When hexagonal YRh3B2 (P6/mmm) is calculated with GGA-PBEsol, the D_calc is 9.02 g/cc and the density of states at the Fermi level is 0.36 per eV per atom. When cubic CdIn3Sb4 (P-43m) is calculated with r²SCAN, the D_calc is 5.62 g/cc, the decomposition energy ΔE_d (compound minus competing phases) is 55 meV/atom, the atomization energy per atom is 2.46 eV/atom and the density of states at the Fermi level is 0.39 per eV per atom. When Li4P (R-3m) is calculated with r²SCAN, the D_calc is 1.39 g/cc, the atomization energy per atom is 2.43 eV/atom and the density of states at the Fermi level is 0.227 per eV per atom. When Tl9Te7 (C2/m) is calculated with r²SCAN, the D_calc is 8.39 g/cc, the decomposition energy ΔE_d (compound minus competing phases) is 23 meV/atom, the atomization energy per atom is 2.46 eV/atom and the density of states at the Fermi level is 0.27 per eV per atom. We ran r2SCAN+rVV10 on hexagonal BaCeAs2 (P6_3/mmc) and found that its D_calc is 5.82 g/cc, its decomposition energy ΔE_d (compound minus competing phases) is 26 meV/atom and its atomization energy per atom is 4.66 eV/atom. When rhombohedral Ti2MoP2H2 (R-3m) is calculated with r²SCAN, the D_calc is 5.27 g/cc, the atomization energy per atom is 4.54 eV/atom and the density of states at the Fermi level is 0.301 per eV per atom. We ran r²SCAN on orthorhombic dichromium boride and found that its D_calc is 6.80 g/cc, its decomposition energy ΔE_d (compound minus competing phases) is 58 meV/atom, its atomization energy per atom is 4.61 eV/atom and its density of states at the Fermi level is 0.53 per eV per atom. Experiment gives Cr2B (Fddd) a density of 6.53 g/cm³ (orthorhombic, calculated from lattice constants). When trigonal Pt4B3 (P-3m1) is calculated with r²SCAN, the D_calc is 16.13 g/cc, the atomization energy per atom is 5.98 eV/atom and the density of states at the Fermi level is 0.391 per eV per atom. When K2Se (Pnma) is calculated with r²SCAN, the D_calc is 2.55 g/cc, the decomposition energy ΔE_d (compound minus competing phases) is 15 meV/atom and the atomization energy per atom is 2.69 eV/atom. Experiment gives K2Se (Fm-3m) a density of 2.29 g/cm³ and a cohesive energy of 175 kcal/mol (298 K). We ran r2SCAN+rVV10 on orthorhombic TlSnF3 (Amm2) and found that its D_calc is 6.46 g/cc, its decomposition energy ΔE_d (compound minus competing phases) is 52 meV/atom and its atomization energy per atom is 3.90 eV/atom. We ran r²SCAN on Cs2Pt3Pb2 (R-3m) and found that its D_calc is 9.59 g/cc, its atomization energy per atom is 3.33 eV/atom and its density of states at the Fermi level is 0.733 per eV per atom. When Ni2SbTe (P-6m2) is calculated with r²SCAN, the D_calc is 8.60 g/cc, the decomposition energy ΔE_d (compound minus competing phases) is 42 meV/atom, the atomization energy per atom is 3.73 eV/atom and the density of states at the Fermi level is 0.59 per eV per atom. We ran r²SCAN on monoclinic La2CrO6 (C2/c) and found that its D_calc is 5.51 g/cc, its decomposition energy ΔE_d (compound minus competing phases) is -91 meV/atom and its atomization energy per atom is 6.19 eV/atom. We ran GGA-PBEsol on tetragonal LiMgIn2 (I4/mmm) and found that its D_calc is 5.15 g/cc and its density of states at the Fermi level is 0.33 per eV per atom. When A15 Nb3Te is calculated with r2SCAN+rVV10, the D_calc is 9.30 g/cc, the decomposition energy ΔE_d (compound minus competing phases) is 0 meV/atom, the atomization energy per atom is 5.97 eV/atom and the density of states at the Fermi level is 0.50 per eV per atom. When orthorhombic Ca2LuAgSe4 (Cmmm) is calculated with r2SCAN+rVV10, the D_calc is 5.78 g/cc, the decomposition energy ΔE_d (compound minus competing phases) is 20 meV/atom and the atomization energy per atom is 4.70 eV/atom. We ran r²SCAN on LuScS2 (R-3m) and found that its D_calc is 6.37 g/cc, its decomposition energy ΔE_d (compound minus competing phases) is 6 meV/atom, its atomization energy per atom is 5.66 eV/atom and its density of states at the Fermi level is 0.47 per eV per atom. We ran r²SCAN on monoclinic IO2F (iodyl fluoride) (C2) and found that its D_calc is 4.49 g/cc, its decomposition energy ΔE_d (compound minus competing phases) is 103 meV/atom and its atomization energy per atom is 2.53 eV/atom. We ran r²SCAN on orthorhombic BaTb2NiO5 (Immm) and found that its D_calc is 7.98 g/cc and its decomposition energy ΔE_d (compound minus competing phases) is 1 meV/atom. When rhombohedral ScAl3(BO3)4 (R32) is calculated with r²SCAN, the D_calc is 3.44 g/cc, the decomposition energy ΔE_d (compound minus competing phases) is 9 meV/atom and the atomization energy per atom is 6.69 eV/atom. When monoclinic Ba2NbO2F5 (Cc) is calculated with r²SCAN, the D_calc is 5.13 g/cc, the decomposition energy ΔE_d (compound minus competing phases) is 6 meV/atom and the atomization energy per atom is 5.81 eV/atom. We ran r²SCAN on cubic NbTc2Sb (Fm-3m) and found that its D_calc is 10.52 g/cc, its decomposition energy ΔE_d (compound minus competing phases) is -23 meV/atom, its atomization energy per atom is 5.63 eV/atom and its density of states at the Fermi level is 0.12 per eV per atom. When TiAuCd6 (P4/nmm) is calculated with r2SCAN+rVV10, the D_calc is 9.53 g/cc, the decomposition energy ΔE_d (compound minus competing phases) is 15 meV/atom, the atomization energy per atom is 2.19 eV/atom and the density of states at the Fermi level is 0.36 per eV per atom. When TiAl3-type NbGa3 is calculated with r²SCAN, the D_calc is 8.00 g/cc, the decomposition energy ΔE_d (compound minus competing phases) is -21 meV/atom, the atomization energy per atom is 4.08 eV/atom and the density of states at the Fermi level is 0.15 per eV per atom.